First-principles data

Compound, Space group, Case, Functional, Remark, Result
WC-type MoN, P-6m2, dilute Ta solute on Mo's site, r2SCAN, -, ΔH_soln (at solute saturation) -0.25 eV; relaxation volume ΔV_rel 1.5 Å³ per solute atom
WC-type NNb, -, single phosphorus impurity atom, r2SCAN, it replaces N, ΔH_soln (at solute saturation) 2.52 eV; relaxation volume ΔV_rel 10.5 Å³ per solute atom
LuNaO₈Pd₆, "Pm3̄, #200", single silicon impurity atom, r2SCAN, it replaces Pd, ΔH_soln (at solute saturation) 4.59 eV; relaxation volume ΔV_rel -3.7 Å³ per solute atom
ZrTe, P-6m2, dilute As solute, r2SCAN, it replaces Te, ΔH_soln (at solute saturation) 0.21 eV; relaxation volume ΔV_rel -7.6 Å³ per solute atom
orthorhombic PtSi, -, single zirconium impurity atom, r2SCAN, it replaces Pt, ΔH_soln (at solute saturation) 1.83 eV; relaxation volume ΔV_rel 7.0 Å³ per solute atom
SrPdIn2, Cmcm, dilute Al solute, r2SCAN, it replaces In, ΔH_soln (at solute saturation) 0.50 eV; relaxation volume ΔV_rel -3.1 Å³ per solute atom
Cu₃Sn, "P6₃/mmc, #194", single niobium impurity atom, r2SCAN, it replaces Cu, ΔH_soln (at solute saturation) 1.18 eV; relaxation volume ΔV_rel 9.3 Å³ per solute atom
anti-ThCr2Si2-type BiGd₂O₂, -, single antimony impurity atom, r2SCAN, it replaces Bi, ΔH_soln (at solute saturation) -0.05 eV; relaxation volume ΔV_rel -1.3 Å³ per solute atom
Mg₂Pt, "I4/mcm, #140", single arsenic impurity atom, r2SCAN, it replaces Pt, ΔH_soln (at solute saturation) 1.61 eV; relaxation volume ΔV_rel 2.7 Å³ per solute atom
Co2FeAl, Fm-3m, dilute Cu solute, r2SCAN, it replaces Co, ΔH_soln (at solute saturation) 0.10 eV; relaxation volume ΔV_rel 5.0 Å³ per solute atom; magnetic moment m of the solute 0.1 μB
ordered NiGe₀.₅Si₀.₅, "P2₁/m, #11", single gallium impurity atom, r2SCAN, it replaces Si, ΔH_soln (at solute saturation) -0.04 eV; relaxation volume ΔV_rel 1.9 Å³ per solute atom
Mg₄Sn₂Sr, "P4₂/mnm, #136", single manganese impurity atom, r2SCAN, it replaces Mg, ΔH_soln (at solute saturation) 0.45 eV; relaxation volume ΔV_rel -8.1 Å³ per solute atom; magnetic moment m of the solute 4.2 μB
rock-salt HfN, -, dilute O-on-N substitution (O(N)), r2SCAN, -, ΔH_soln (at solute saturation) 1.24 eV; relaxation volume ΔV_rel 0.7 Å³ per solute atom
C₆Mn₂₃, "Fm3̄m, #225", single bismuth impurity atom, r2SCAN, it replaces Mn, ΔH_soln (at solute saturation) 2.27 eV; relaxation volume ΔV_rel 10.3 Å³ per solute atom
CCr₂Ga, "P6₃/mmc, #194", single yttrium impurity atom, r2SCAN, it replaces Cr, ΔH_soln (at solute saturation) 1.39 eV; relaxation volume ΔV_rel 13.0 Å³ per solute atom
CsCl-type InPd, -, single tantalum impurity atom, r2SCAN, it replaces In, ΔH_soln (at solute saturation) 0.73 eV; relaxation volume ΔV_rel -0.5 Å³ per solute atom